DFT (PBEsol) run on cinnabar-type HgTe, substitutional aluminum on the mercury site, 1 out of 12 finished: energy of substitution = -0.16 eV